DFT results

[rev-vdW-DF2//r2SCAN+rVV10] single-silanol-terminated (101) surface of α-cristobalite SiO2 with a hydroxyl density of 4.9 nm⁻², etch step (*O)SiF3 + HCOOH(g) → *OH + SiF3(OCHO)(g) (HCOOH breaking the last Si-O back bond; once the site has reacted with 2 HF), 1.63 nm² cell (remark: r2SCAN+rVV10 missed its lab check on barriers; a higher saddle may lie on the way; the saddle covers only a later part of the step; the saddle may be that of another motion): activation barrier (from the adsorbed state) = 1.07 eV, transition-state energy (relative to the separated reactants) = 0.37 eV, overall barrier (largest rise from any state to a later one, desorption included) = 1.20 eV
[RPBE//r2SCAN+rVV10] NH2- and H-covered (10-10) face of GaN (one NH2 on each topmost gallium, one H on each topmost nitrogen), etch step *Ga + *NH2 + HCl(g) + H2O(g) → *Ga-Cl + H2O(g) + NH3(g) (HCl turning NH2 into NH3, with H2O as the proton's relay), 0.99 nm² cell (remark: not checked against measurements; a higher saddle may lie on the way; a lower path may exist; the saddle covers only a later part of the step): activation barrier (from the start of the path) = 1.18 eV, transition-state energy (relative to the separated reactants) = 0.05 eV
[rev-vdW-DF2//r2SCAN+rVV10] clean (110) surface of InP, reaction In(CH3)3(g) → In(CH3)2* + CH3* (dissociative adsorption; In(CH3)2 goes to the P atom and CH3 to the In atom) at two top atoms that face each other across a trough (bare In and bare P), 1.47 nm² cell (remark: r2SCAN+rVV10 missed its lab check on barriers; a barrierless path may exist; a higher saddle may lie on the way; a lower path may exist; the saddle covers only a later part of the step; the saddle may be that of another motion): activation barrier (from the start of the path) = 0.12 eV, transition-state energy (relative to the separated reactants) = -1.14 eV
[RPBE//r2SCAN+rVV10] hydroxylated wurtzite ZnO(0001) with 5.6 bridging OH/nm², reaction O-ZnMe* + H2O → O-Zn(OH)* + CH4 (co-reactant's ligand exchange; following O-H* + ZnMe2 → O-ZnMe* + CH4; the grafted Zn is bonded to one O and one OH of the surface), 1.08 nm² cell (remark: r2SCAN+rVV10 missed its lab check on barriers; a lower path may exist; the barrier may be largely the molecule's release from another site; the polar slab has an unscreened field): activation barrier (from the adsorbed state) = 1.43 eV, transition-state energy (relative to the separated reactants) = 0.84 eV, reverse barrier (from the adsorbed products) = 1.20 eV
[RPBE//r2SCAN+rVV10] h-La2O3(0001), bare, etch step CH3F(g) → CH3 (on 1 O) + F (on 3 La), with the surface's La-O formed (CH3F breaking its C-F bond), 1.20 nm² cell (remark: not checked against measurements): activation barrier (from the adsorbed state) = 2.08 eV, transition-state energy (relative to the separated reactants) = 2.09 eV, reverse barrier = 2.91 eV
[rev-vdW-DF2//r2SCAN+rVV10] Re(0001) at a terrace loading of 5.7 Cl/nm², etch step *ReO3 + *Cl → ReO3Cl(g) (the Re is an adatom, and takes Cl from the terrace), 1.05 nm² cell (remark: not checked against measurements; a higher saddle may lie on the way): activation barrier = 1.42 eV, overall barrier (largest rise from any state to a later one, desorption included) = 3.45 eV
[r2SCAN+rVV10] otherwise H-terminated AlN(0001), reaction Ga(C2H5)3(g) + NH2* → NH(Ga(C2H5)2)* + C2H6(g) (exchange with a surface group; the two bonds swap partners) at a surface Al atom, H on three top atoms in four, a neighbouring Al bears H, 1.00 nm² cell (remark: not checked against measurements; a higher saddle may lie on the way; a lower path may exist; the saddle covers only a later part of the step; the saddle may be that of another motion; the surface rearranged as it relaxed): activation barrier (from an intermediate) = 1.30 eV, transition-state energy (relative to the separated reactants) = -1.14 eV, overall barrier (largest rise from any state to a later one, desorption included) = 1.64 eV
[HSE06-D3(BJ)//r2SCAN+rVV10] bare Ge(111)-(2×2) surface with adatoms, reaction P(SiH3)3(g) → P(SiH3)2* + SiH3* (dissociative adsorption; P(SiH3)2 goes to the Ge adatom and SiH3 to the Ge rest atom) at an adatom and the nearest rest atom (bare Ge and bare Ge), 1.66 nm² cell (remark: r2SCAN+rVV10 missed its lab check on barriers): activation barrier (from the adsorbed state) = 0.42 eV, transition-state energy (relative to the separated reactants) = -0.71 eV, reverse barrier = 1.15 eV, overall barrier (largest rise from any state to a later one) = 0.42 eV